{"formula": "H-passivated Si(001)-2×1", "case": "reaction GeH3(g) + H* → GeH4(g) (abstraction by a radical) at a surface Si atom, computational cell spanning 2.36 nm^2", "xc": "RPBE//r²SCAN+rVV10", "remark": "not checked against measurements", "pre-reaction adsorption energy (negative = energetically favorable) [eV]": 0.18, "energy of the separated products relative to the separated reactants [eV]": -0.25, "pre-desorption reaction energy E_rxn (vs. separated reactants) [eV]": -0.17, "gaseous product desorption energy [eV]": -0.08}